Simulation summary

RhPt$_{2}$Sn (P4/mmm), [110] axis strained uniaxially by -1.2%; PET-OMat-S (machine-learned potential); V/N: 16.2 A^3/atom
ordered PbSe$_{0.6}$Te$_{0.4}$ (Immm); DFT-LDA; V/N: 29.1 A^3/atom
Mg$_{2}$CdSe$_{2}$Te (Cmc2$_{1}$), [100] axis strained uniaxially by -3%; WC; V/N: 29.0 A^3/atom
CaMgTi$_{4}$O$_{8}$ (Amm2); SOGGA11; V/N: 10.5 A^3/atom
NbRh$_{2}$Al$_{3}$ (P4/mmm), +2% equibiaxial strain in (001); GGA-PBEsol; DOS within ~0.2 eV of E$_{F}$: 0.413 states/eV per atom; strain-induced change in total energy: 9.495 meV per atom; mean in-plane stress σ$_{∥}$ (positive = tensile): 5.202 GPa
Li2SnSTe2 (P3m1); rev-vdW-DF2; V/N: 24.3 A^3/atom
La2Au4ZnGaIn2 (C222); GGA-PBEsol; lowest optical-branch frequency at the BZ center (negative for an imaginary mode): 37.07 1/cm
TiCoSb (P4/nmm); LAK; V/N: 16.7 A^3/atom